Calculations on anatase titanium dioxide (+2% biaxial strain in the (001) plane, other dimensions held) with Buckingham (force field) yield an elastic strain energy of 13.77 meV atom⁻¹ and a mean in-plane stress (negative in compression) of 9.145 GPa.
With r2SCAN+D3(BJ), we obtain for NiAs-type aluminum arsenide in P63/mmc, hexagonal (-2% biaxial strain in the (0001) plane) a density of states within about 0.2 eV of the Fermi energy of 0.186 states/eV per atom, a mean Fermi speed of 6.215 10⁵ m/s and a mean in-plane stress (negative in compression) of -3.546 GPa.